Computed values

the aqueous cleavage of the Si-N bond of Si(OSiH3)3-NHSiH3 (a cluster model of silicon oxynitride) by HF with H3O⁺, 3 further explicit waters, etchant at 1 mol/L, its parts already together, associative path | ωB97M-V/SMD//B3LYP-D4 (remark: this method missed its lab check) | electronic complexation energy (reactant complex minus separated reactants) -41.9 kJ/mol | E_el(TS1) − E_el(separated reactants) for Si–F bond formation with 2 H transfers -41.1 kJ/mol | electronic energy change on forming the intermediate adduct from the isolated reactants -93.4 kJ/mol | electronic energy change from the isolated reactants to transition state 2 (Si-N bond dissociation) -69.2 kJ/mol | ΔE_elec of the product complex vs. separated reactants -116.8 kJ/mol
gaseous MgBr2⁺, doublet, cation of: magnesium dibromide | ωB97X-D3(BJ) | Mg Hirshfeld charge 0.95 e | Hirshfeld partial charge on each bromine atom 0.02 e | Mg Hirshfeld spin population 0.00 | Hirshfeld spin population per Br atom 0.50
the gas-phase dissociative ionization e⁻ + GeH2Me → GeH2⁺ (as loosely held pieces) + CH3 + 2 e⁻ | PBE0-D3(BJ)//ωB97X-D3(BJ) (remark: not checked against measurements) | E_th (thermochemical, 0 K) 11.03 eV
zircon (ZrSiO4), oxygen-site nitrogen, minimum-energy configuration at every charge state | HSE06 hybrid DFT (remark: not checked against measurements) | minimum principal component of the elastic dipole tensor, charge state -1, Fermi level at the valence band maximum (positive for expansion) 3.4 eV | intermediate principal value of the force dipole tensor (elastic dipole, positive for dilation of the crystal) in the -1 charge state, E_F at the valence band top 4.4 eV | maximum principal elastic dipole, charge -1, E_F − E_VBM = 0 (positive for expansion) 7.3 eV